- Fe$_{6}$GaGe in P4/mmm, biaxially strained by +3% in the (001) plane: PBEsol out-of-plane strain normal to (001) -4.657 %